Computed values

With rev-vdW-DF2 + harmonic transition-state theory, we obtain for inward diffusion of H at the Si-terminated C54-TiSi2(111) surface (axes a < b < c, the most weakly bound atom of an adsorbed layer of 10.3 H atoms/nm² (7 per cell), with the others left on the surface, from its most stable site up to 2.15 Å deep to that 2.15 to 4.3 Å deep, no tunneling) (remark: not checked against measurements; the clean surface is partly reconstructed; the shallow and deep sites lie at nearly one depth; the layer reconstructs the surface, and other reconstructions may be lower) a log10 of the rate constant in s⁻¹ (200 °C) of 12.6, a log10 of the rate constant in s⁻¹ (300 °C) of 12.7 and a log10 of the rate constant in s⁻¹ (400 °C) of 12.7. Calculations on the reaction SiMe3(NMe2) → SiMe3* + NMe2* (SiMe3(NMe2) = (dimethylamino)trimethylsilane) on OH-terminated amorphous TiO2 (4.1 OH nm⁻²) (surface cell area 1.46 nm²) with r2SCAN+rVV10 (remark: one patch of a glass that a learned potential made) yield a Bader charge of the reacting Ti atom at the transition state of 2.33 e, a Bader charge of the reacting O atom at the transition state of -1.31 e, a Bader charge of the reacting Si atom at the transition state of 3.00 e and a Bader charge of the reacting N atom at the transition state of -1.29 e.